Simulation summary

HSE03 run on indium(III) chloride, yttrium on the indium site in a sheet, 1 out of 8 finished: ionization potential = 9.1 eV
r2SCAN run on (010)-oriented SiGe2N4 surface (P2_1/m), film 4.5 angstroms in thickness finished: ionization potential = 6.2 eV
r2SCAN run on (100)-oriented Cs2PtHgBr6 surface (I4/mmm), film 11.7 angstroms in thickness finished: ionization potential = 5.9 eV
PBEsol run on (100)-oriented Cs2SnHg2Te4 surface (C2/m), film 8.1 angstroms in thickness finished: ionization potential = 4.5 eV